Relaxed structures from a DFT study of the ligand transfer F* + Al(C2H5)3 → C2H5* + AlF(C2H5)2, which hands C2H5 to a top Hf atom (originally bonded to 6 F) on HfF4(100)

They can include metastable forms and reference structures, such as a clean host or a free molecule. Learned potentials proposed many of the starting structures, and made any amorphous part.

A slab (AlC6F128H15Hf32), relaxed in r2SCAN+rVV10 with the first 54 atoms held:
182
Lattice="12.5099 0 0 -3.1301 12.1119 0 0 0 30" pbc="T T F"
F 6.862 3.337 6
F -0.847 4.198 6.009
F -0.958 9.393 6
F 3.844 10.254 6.009
F 12.185 1.041 6.611
F 3.534 3.062 6.595
F 4.365 7.097 6.611
F 8.224 9.118 6.595
F 9.27 5.714 6.898
F 1.45 11.769 6.898
F 7.005 0.626 7.086
F -0.815 6.682 7.086
F 9.272 3.13 7.294
F 1.452 9.186 7.294
Hf 7.364 2.529 7.61
Hf 10.753 4.718 7.566
Hf -0.456 8.585 7.61
Hf 2.933 10.774 7.566
F 1.586 2.205 8.095
F 6.276 8.261 8.095
F 4.196 5.037 8.199
F 8.885 11.093 8.199
F 5.468 2.561 8.308
F 10.158 8.617 8.308
F 11.482 2.902 8.389
F 3.661 8.958 8.389
Hf -0.117 1.059 8.47
Hf 3.429 3.119 8.461
Hf 4.573 7.115 8.47
Hf 8.118 9.175 8.461
F 7.421 4.031 8.985
F -0.319 5.206 9.028
F -0.399 10.087 8.985
F 4.371 11.262 9.028
F 1.973 4.347 9.243
F 6.662 10.404 9.243
F 10.512 0.708 9.254
F 3.602 1.217 9.28
F 8.157 1.512 9.276
F 6.129 6.044 9.302
F 2.691 6.764 9.254
F 8.292 7.274 9.28
F 0.337 7.568 9.277
F -1.691 12.1 9.302
F 9.638 5.04 9.384
F 1.818 11.096 9.384
F 0.243 1.979 10.409
F 4.248 3.604 10.396
Hf 7.881 5.522 10.368
Hf 1.084 5.927 10.354
F 4.932 8.034 10.409
F 8.938 9.661 10.396
Hf 0.06 11.578 10.368
Hf 5.774 11.983 10.354
F 7.153 0.314 11.41
F 8.647 3.903 11.447
F 0.609 4.204 11.44
F 6.284 4.606 11.423
F 2.784 5.407 11.415
F -0.664 6.353 11.424
F -1.533 10.648 11.409
F 7.469 11.458 11.41
F 4.673 0.394 11.496
F 2.29 0.915 11.521
F 9.423 1.506 11.528
F 9.345 6.454 11.514
F 6.976 6.979 11.525
F 1.619 7.582 11.497
F 0.846 9.985 11.482
F 5.301 10.258 11.456
F 0.009 0.385 12.337
Hf 0.912 2.274 12.329
F 2.78 3.082 12.346
Hf 4.389 4.429 12.318
Hf 5.605 8.325 12.339
Hf 9.075 10.484 12.304
F 4.691 6.455 12.364
F 7.473 9.14 12.368
F 11.416 2.559 12.697
F 3.602 8.639 12.713
F 9.853 8.628 12.738
F 5.164 2.577 12.76
F 10.348 4.75 13.01
Hf 5.959 0.708 13.109
F 7.545 2.082 13.127
Hf 9.425 2.884 13.12
Hf 10.649 6.769 13.116
F -0.271 8.109 13.072
Hf 1.607 8.911 13.13
F 2.497 10.809 13.124
F 0.87 3.638 13.899
F 5.595 9.654 13.944
F -2.126 10.813 13.918
F 4.503 11.826 13.889
F 3.984 0.51 13.952
F 9.741 1.011 14.044
F 1.599 1.233 14.03
F 8.099 4.24 13.998
F 5.689 4.798 13.958
F 3.183 4.882 13.957
F -0.299 5.797 14.044
F 1.892 6.996 13.962
F 7.863 10.986 13.958
F 8.781 6.587 14.064
F 6.318 7.269 14.06
F 0.243 10.195 14.051
F 6.058 1.37 15.041
F 10.21 3.246 15.022
Hf 1.456 5.245 15.083
Hf 7.154 5.703 15.145
F -1.708 7.653 15.072
F 2.336 9.204 15.059
Hf 6.122 11.33 15.062
Hf -0.673 11.744 15.075
F 2.313 3.594 15.989
F 7.053 9.755 16.038
F 8.297 0.749 16.131
F 6.765 3.854 16.119
F 0.552 6.89 16.127
F 4.528 10.458 16.145
F 1.104 11.279 16.147
F -2.455 12.106 16.115
F -0.124 4.43 16.195
F -1.125 9.992 16.244
F 8.866 5.18 16.255
F 10.582 0.036 16.445
F 2.835 1.134 16.418
F 2.8 6.005 16.366
F 5.485 5.954 16.383
F 7.638 7.287 16.402
Hf -0.884 8.049 16.929
Hf 6.884 2 16.975
Hf 10.471 4.105 16.962
Hf 2.646 10.187 16.965
F 11.526 2.298 17.139
F 4.881 2.415 17.066
F 8.827 2.853 17.229
F 10.895 6.123 17.216
F 3.538 8.351 17.203
F 6.206 0.076 17.35
F 0.903 9.06 17.291
F 9.714 8.394 17.456
Hf 12.027 0.461 17.821
Hf 2.91 2.678 17.842
Hf 7.611 8.835 17.889
Hf 4.179 6.535 17.963
F 5.824 7.801 18.046
F 3.939 4.488 18.063
F 8.938 10.581 18.093
F 1.283 1.204 18.359
F 1.47 3.774 18.458
F 6.484 10.235 18.545
F 6.868 2.237 18.832
F 10.508 4.086 18.835
F -0.384 7.644 18.849
F 2.704 10.168 18.841
F 2.288 6.799 18.868
F 11.138 0.725 19.446
F 3.622 1.962 19.434
F 8.095 8.017 19.519
H 5.87 5.787 19.806
C 4.869 6.218 20.006
H 0.069 4.693 20.064
Al 0.945 7.101 20.075
H 5.086 7.204 20.44
H 1.066 9.602 20.531
H 3.928 4.344 20.617
H 10.613 6.177 20.731
C 0.181 5.476 20.814
C 4.122 5.346 21.005
H 3.466 8.921 20.955
C 1.297 8.707 21.118
H 3.156 5.783 21.27
C -1.184 5.779 21.458
H 0.856 5.056 21.569
C 2.699 8.853 21.729
H 10.87 4.882 21.885
H 4.677 5.226 21.939
H 0.553 8.696 21.927
H -1.103 6.514 22.264
H 2.786 9.755 22.338
H 2.954 8.005 22.37
